rev-vdW-DF2 predicts that Mo((CH3)3CN)2(N(CH3)2)2 adsorbed on Mo(321) precovered with 1.8 (CH3)3CN per nm² (cell cross-section 1.67 nm^2) (remark: it may split as it lands) has a shortest bond between an Mo atom of the adsorbate and an Mo atom of the surface of 2.74 Å, a shortest N–Mo bond length between adsorbate and surface of 2.05 Å, a maximum C-C bond length within the adsorbate of 1.54 Å, a longest Mo-N bond length in the adsorbate of 2.12 Å and a longest C-N bond length in the adsorbate of 1.48 Å.